When ScIn3Zn2N2 (scandium indium zinc nitride) (space group Amm2) is calculated with r2SCAN, the mean nearest-neighbour (NN) distance of indium for a coordination number of 2 is 2.517 Å.